Simulation summary

[dielectric-dependent PBE0] a-La0.8Ta0.2O1.7/4H-SiC insulator-semiconductor interface (remark: a learned potential made the glass): theoretical insulator bandgap Eg = 5.485 eV
[dielectric-dependent PBE0] a-Ti0.7Ga0.3O1.35N0.34/4H-SiC insulator-semiconductor interface (remark: a learned potential made the glass): theoretical insulator bandgap Eg = 3.913 eV
[dielectric-dependent PBE0] a-Ca0.9B0.1O1.05/GaN insulator-semiconductor interface (remark: a learned potential made the glass): theoretical insulator bandgap Eg = 5.196 eV
[dielectric-dependent PBE0] amorphous Al0.7Ti0.3O1.65 on 4H-SiC (remark: a learned potential made the glass): theoretical insulator bandgap Eg = 6.059 eV
[dielectric-dependent PBE0] amorphous Zr0.7Si0.3O2 on monolayer WSe2 (remark: a learned potential made the glass; this method failed its lab check): theoretical insulator bandgap Eg = 6.225 eV
[dielectric-dependent PBE0] amorphous Ti0.6Ca0.4O1.6 on 4H-SiC (remark: a learned potential made the glass): theoretical insulator bandgap Eg = 5.488 eV
[dielectric-dependent PBE0] amorphous Nd0.8B0.2O1.29N0.14 on Ge (remark: a learned potential made the glass; this method failed its lab check; 4f levels left out): theoretical insulator bandgap Eg = 4.667 eV
[dielectric-dependent PBE0] amorphous Ga0.8Hf0.2O1.6 on Ge (remark: a learned potential made the glass; this method failed its lab check): theoretical insulator bandgap Eg = 5.076 eV
[dielectric-dependent PBE0] amorphous Ga0.7Si0.3O1.65 on 4H-SiC (remark: a learned potential made the glass): theoretical insulator bandgap Eg = 6.033 eV
[dielectric-dependent PBE0] a-Sc0.9La0.1O1.5/GaN insulator-semiconductor interface (remark: a learned potential made the glass): theoretical insulator bandgap Eg = 5.880 eV
[dielectric-dependent PBE0] a-Ga0.8Ta0.2O1.7/monolayer WS2 insulator-semiconductor interface (remark: a learned potential made the glass; this method failed its lab check): theoretical insulator bandgap Eg = 5.476 eV
[dielectric-dependent PBE0] a-BaSiO3/GaN insulator-semiconductor interface (remark: a learned potential made the glass): theoretical insulator bandgap Eg = 6.905 eV
[dielectric-dependent PBE0] a-CaTiO3/GaN insulator-semiconductor interface (remark: a learned potential made the glass): theoretical insulator bandgap Eg = 5.733 eV
[dielectric-dependent PBE0] a-Al0.7Nb0.3O1.8/monolayer WS2 insulator-semiconductor interface (remark: a learned potential made the glass; this method failed its lab check): theoretical insulator bandgap Eg = 5.992 eV
[dielectric-dependent PBE0] amorphous Ti0.8Hf0.2O2 on monolayer WS2 (remark: a learned potential made the glass; this method failed its lab check): theoretical insulator bandgap Eg = 4.806 eV
[dielectric-dependent PBE0] a-Al0.9Zr0.1O1.33N0.15/SiGe insulator-semiconductor interface (remark: a learned potential made the glass; this method failed its lab check): theoretical insulator bandgap Eg = 6.533 eV
[dielectric-dependent PBE0] amorphous Zr0.8Y0.2O1.9 on 4H-SiC (remark: a learned potential made the glass): theoretical insulator bandgap Eg = 5.593 eV
[dielectric-dependent PBE0] a-Y0.9La0.1O1.5/Si3Ge insulator-semiconductor interface (remark: a learned potential made the glass; this method failed its lab check): theoretical insulator bandgap Eg = 5.562 eV
[dielectric-dependent PBE0] a-Sc0.8Zn0.2O1.4/GaN insulator-semiconductor interface (remark: a learned potential made the glass): theoretical insulator bandgap Eg = 5.455 eV
[dielectric-dependent PBE0] a-B0.6Lu0.4O1.09N0.27/SiGe insulator-semiconductor interface (remark: a learned potential made the glass; this method failed its lab check): theoretical insulator bandgap Eg = 6.143 eV
[dielectric-dependent PBE0] a-Nb0.7Ba0.3O2.05/Ge insulator-semiconductor interface (remark: a learned potential made the glass; this method failed its lab check): theoretical insulator bandgap Eg = 5.666 eV
[dielectric-dependent PBE0] a-Nb0.8Ba0.2O1.6N0.4/4H-SiC insulator-semiconductor interface (remark: a learned potential made the glass): theoretical insulator bandgap Eg = 4.188 eV
[dielectric-dependent PBE0] a-Si0.7Nb0.3O2.15/4H-SiC insulator-semiconductor interface (remark: a learned potential made the glass): theoretical insulator bandgap Eg = 7.559 eV
[dielectric-dependent PBE0] a-MgO0.86N0.1/GaAs insulator-semiconductor interface (remark: a learned potential made the glass; this method failed its lab check): theoretical insulator bandgap Eg = 4.185 eV